{"formula": "Ru (ruthenium metal)", "sg": "#194", "case": "Hᵢ", "xc": "r2SCAN meta-GGA", "Ω_rel (supercell size: 216 sites) [Å³]": 2.3, "d_min(defect–Ru) [Å]": 1.93, "Bader net charge of the hydrogen atom forming the defect [e]": -0.23}
{"formula": "SiO₂ (amorphous, surface OH: 4.1 nm⁻²)", "case": "band of the twist of SiH2 bonded to I and O (one mode per cell) at the reacting site after the step O-H* + SiH2I2 → O-SiH2I* + HI, supercell cross-section 1.5 nm²", "xc": "DFT (PBEsol)", "remark": "not checked against measurements; one small patch, and a learned potential made the glass; the product may have lower forms", "IR band intensity per simulation cell (electric field along the surface normal) [km/mol]": 9.1}
{"formula": "gas-phase reaction MoOF4 + Si(CH3)(OSiH3)3 → MoO(CH3)F3 + SiF(OSiH3)3", "case": "second reactant: a molecular model of a methyl; surface modeled: a low-k organosilicate", "xc": "PW6B95-D3(BJ)//ωB97X-D3(BJ)", "remark": "not checked against measurements", "molar reaction enthalpy ΔrH at T = 298 K [kJ/mol]": -29.4}
{"formula": "zircon-type hafnium orthosilicate", "case": "nearest-neighbor Hᵢ–F_{O} pair, charge 0, C1 symmetry, local vibrational mode: the 3rd highest of 4, mostly of atoms other than the defect's H and F, in a phonon gap", "xc": "HSE06 at r2SCAN's lattice", "remark": "its lab check passed, but had no case like this", "harmonic vibrational frequency (96-site supercell, single k-point) [cm^-1]": 854}
{"formula": "amorphous In-Ga-Zn oxide (In:Ga:Zn = 2:1:1)", "case": "In atom (bonded to 5 O; 2.70 Å from the defect) at interstitial H (charge -1; as H on metal; nearest metals Ga at 1.6 Å, Zn at 2.4 Å, In at 2.7 Å, In at 3.3 Å and In at 3.3 Å)", "xc": "LAK on r2SCAN geometries", "remark": "such values missed their lab check, which had only other elements; a learned potential made the glass; usually not the lowest form at this charge", "¹¹⁵In quadrupole coupling C_Q (eQV_zz/h) [MHz]": -240}
{"formula": "alpha-quartz GeO2", "sg": "P3121", "case": "interstitial F, in the growth that favours it most, with chemical potentials relative to the elements of -2.43 eV for F", "xc": "r2SCAN with HSE06 band edges", "remark": "a lower state may be missing; the guest may have taken a host atom's site; not checked against measurements", "formation energy E_f of the defect with charge +2 for a Fermi level at the top of the valence band [eV]": -0.18}
{"formula": "oxygen vacancy with 2 incorporated hydrogen atoms near the interface of amorphous SiO₂ on amorphous InGaZnO₄", "case": "distance from interface 1 into the amorphous InGaZnO₄: 0.8 Å", "xc": "HISS", "remark": "one site in one model; a lower structure may be missing; the passivant doesn't stay bonded at the defect; includes a wider rearrangement of the stack; an unsure charge correction; its depth differs with its charge; not checked against measurements", "binding energy against dissociation into 2 free H atoms (positive = bound), at EF = EV of amorphous InGaZnO₄ [eV]": 12.48, "total energy gain from adding 2 free H atoms, with the Fermi level in the middle of the gap of amorphous InGaZnO₄ [eV]": 8.92}
{"formula": "WF₆ (tungsten hexafluoride)", "sg": "#62", "xc": "r2SCAN+rVV10//rev-vdW-DF2", "remark": "not checked against measurements; has imaginary modes", "harmonic formation enthalpy at 298 K relative to solid W and gaseous F₂ at 1 bar [eV/atom]": -2.885}
{"formula": "cubic indium(III) oxide", "case": "Crᵢ", "xc": "r2SCAN meta-GGA", "remark": "this charge state isn't settled", "nearest-neighbor Cr-O distance (charge state +4) [Å]": 1.79, "nearest-neighbor Cr-O distance (charge state +3) [Å]": 1.98}
{"formula": "SrGa₂H₂", "sg": "#164", "case": "cell and coordinates from the r²SCAN meta-GGA", "xc": "r2SCAN + Boltzmann transport with a constant mean free path", "remark": "this method missed its lab check; its Fermi surface is small, so slight doping could change this greatly; the mean Hall coefficient's sign depends on the scattering that is assumed; the bands' parts of the mean Hall coefficient nearly cancel, so unequal scattering could change even its sign", "ordinary low-field Hall coefficient RH for B ∥ a at 295 K (negative for electrons) [×10⁻¹⁰ m³/C]": -137, "low-field ordinary Hall coefficient RH at 295 K for B ∥ c [×10⁻¹⁰ m³/C]": 86.0, "orientationally averaged weak-field ordinary Hall coefficient at 295 K [×10⁻¹⁰ m³/C]": -62.4}
{"formula": "low-density a-InGaZnO₄ (ρ = 5.24 g/cm³)", "case": "O atom (bonded to 2 Ga and 1 Zn at 1.83 to 2.08 Å), defect-free quenched configuration #7", "xc": "HSE06 on r2SCAN geometries", "remark": "such values missed their lab check; a learned potential made the glass", "¹⁷O C_Q [MHz]": 4.89}
{"formula": "B-doped wurtzite Al₀.₆₇Sc₀.₃₃N with B on 16.7% of cation sites", "case": "film orientation (0001), biaxial strain 0%, one Al₂₄Sc₁₆B₈N₄₈ SQS, switching path: uniform, via layered hexagonal", "xc": "r2SCAN+rVV10", "Ps along c (ΔP/2) [μC/cm²]": 102.1, "average relative displacement of anions and cations on polarization reversal [Å]": 0.922, "average effective charge carried by an anion during switching [e]": -3.00}
{"formula": "polar orthorhombic Hf₀.₅Zr₀.₅O₂ (space group 29) with a cation-site Ge fraction of 9.38%", "case": "zero stress, single Zr₁₅Hf₁₄Ge₃O₆₄ SQS, single domain, axis 1 ∥ long axis, axis 3 ∥ P (fluorite reference)", "xc": "HSE06 hybrid DFT", "remark": "not checked against measurements; the polar phase is strongly distorted; uncertain, as one strain is very soft", "piezoelectric coefficient d33 [pm/V]": -7.5, "piezoelectric coefficient d31 [pm/V]": -20.5, "piezoelectric coefficient d32 [pm/V]": 2.2, "piezoelectric coefficient d15 [pm/V]": -41.0, "piezoelectric coefficient d24 [pm/V]": 12.0}
{"formula": "polar Pca2₁ ZrO₂ containing Sr on 6.25% of cation sites together with compensating O-site vacancies on 3.12% of O sites", "case": "(001) film, biaxial strain ε = -2%, one quasi-random cation arrangement in a Zr₃₀Sr₂O₆₂ cell", "xc": "r2SCAN meta-GGA", "remark": "not checked against measurements", "a [Å]": 5.203, "b lattice parameter [Å]": 4.977, "c lattice parameter [Å]": 5.217}
{"formula": "Mo", "sg": "Im-3m", "case": "cleavage through a sheet of S on Mo sites in the (110) plane, 3.56 S per nm² or 1 per 4 primitive cells of the plane, neutral cell, cut between atomic planes 2.23 Å apart", "xc": "r2SCAN meta-GGA", "energy per unit area to pull the two half-crystals rigidly apart by 2.2 Å [J m-2]": 4.333, "unrelaxed W_sep at large separation [J m-2]": 4.942}
{"formula": "Si(001)-(2×1):H surface, apart from the reacting sites", "case": "reaction Si3H8(g) → Si2H5* + SiH3* (dissociative adsorption) at the two atoms of one dimer (bare Si and bare Si), periodic surface cell, 2.36 nm²", "xc": "rev-vdW-DF2//r2SCAN+rVV10", "remark": "not checked against measurements", "energy of adsorption before reaction, with negative values for bound states [eV]": -0.58, "E(product) − E(separated reactants) [eV]": -2.60}
{"formula": "polar orthorhombic (Pca21) HfO₂ with V on 12.5% of the cation sites and N on 6.25% of the anion sites", "case": "zero stress, single Hf₂₈V₄O₆₀N₄ SQS, homogeneous polarization switching via the tetragonal phase", "xc": "r2SCAN+rVV10", "remark": "not checked against measurements; the tetragonal structure is distorted", "activation barrier for ferroelectric switching [meV per formula unit]": 83.4, "E_reversed − E_initial (dopants fixed in place) [meV per formula unit]": 35.0, "Ps along c (ΔP/2) [μC/cm²]": 39.2}
{"formula": "single Mg-for-Si substitution in the terminating Si plane of IrSi(011)", "case": "b < a < c setting", "xc": "RPBE on rescaled rev-vdW-DF2 geometries", "remark": "the same calculation in rev-vdW-DF2 missed its lab check on pure metals", "reaction energy ΔE for host + Mg(s) → Mg-substituted host + Si(s) [eV]": 0.49}
{"formula": "bare Ge(100) slab with p(2×2) buckled dimer rows", "case": "etch step CHF3(g) → CHF2 (on 1 Ge) + F (on 1 Ge) (CHF3 breaking its C-F bond), 1.28 nm^2 surface supercell", "xc": "HSE06-D3(BJ)//r2SCAN+rVV10", "remark": "not checked against measurements", "energy of adsorption before the reaction step (negative if bound) [eV]": -0.22, "energy of the product relative to the separated reactants [eV]": -1.13}
{"formula": "aqueous cleavage of the Si-O bond of SiF2-O in the ring SiF2O(SiH2O)3 (a cluster model of SiO2) by OH⁻", "case": "3 additional explicit H₂O, etchant at 1 mol L⁻¹, associative reaction path", "xc": "ωB97M-V/SMD//B3LYP-D4", "remark": "this method missed its lab check; the change with temperature is unreliable", "ΔG‡(80 °C, largest rise from reactants or any earlier minimum) [kJ/mol]": 66.7, "common logarithm of the transition-state theory (TST) rate per bond per second in 1 molar etchant at 80 °C": 3.0}
{"formula": "bare cubic TaN(100), distorted", "case": "surface Ta atom (bonded to 5 N, and to C of the adsorbate; 0.7 Å below the adsorbate-free surface's top heavy atom) beside intact adsorbed SiMe3(NHSiMe3), coverage 0.65 per nm²", "xc": "r2SCAN ΔSCF on r2SCAN+rVV10 geometries", "remark": "its lab check passed, but had no case like this; the thin slab distorts; the surface is metastable, as it has a lower form; the slab is probably too thin, so it may be 0.4 eV off; at best metastable, as a reacted form is lower", "ΔBE(Ta 4f7/2) vs. the substrate peak [eV]": -0.12, "initial-state contribution to the Ta 4f7/2 core-level shift relative to the substrate peak [eV]": -0.23, "final-state component of the Ta 4f7/2 CLS (referenced to the substrate line) [eV]": 0.11}
{"formula": "A-lanthana", "case": "v_{O}, lowest-energy configuration for each charge state", "xc": "r2SCAN meta-GGA", "remark": "not checked against measurements", "minimum principal component of the elastic dipole tensor for q = 0 (positive = expansive) [eV]": 4.4, "P2 (q = 0), elastic dipole tensor eigenvalue with P1 ≤ P2 ≤ P3 (positive for expansion) [eV]": 5.7, "highest principal component of the elastic dipole tensor, P_max (charge state 0, positive for expansion of the host) [eV]": 5.7}
{"formula": "gaseous CF2ICF2", "xc": "ωB97M-V//ωB97X-D3(BJ)", "remark": "not checked against measurements", "adiabatic electron affinity (AEA) with the anion as a loose complex of fragments [eV]": 3.16}
{"formula": "HNEt2 adsorbed on β-Si3N4(0001) with 6.0 NH2 and 6.0 NH per nm²", "case": "molecular adsorption, coverage 0.67 nm⁻²", "xc": "ωB97M-V//r2SCAN+rVV10", "remark": "not checked against measurements", "E_ads (negative for stable adsorption) [eV]": -0.51}